Calculated properties

r2SCAN+rVV10 predicts that monoclinic HfS<sub>4</sub>V [C2/m] has a Pugh ratio (K/G) of 1.57, a longitudinal wave speed c<sub>L</sub> of 3.85 km/s, a shear wave velocity of 2.26 km/s, a mean acoustic wave velocity of 2.51 km/s, a characteristic Debye temperature Θ of 275 K and an amorphous limit of the lattice thermal conductivity of 0.63 W/(m K). DFT-r2SCAN gives Y4PtPS2 [P2/m] a total DOS at the Fermi energy calculated with SOC of 0.52 per eV per atom and a cohesion energy calculated with SO coupling of 5.73 eV atom⁻¹.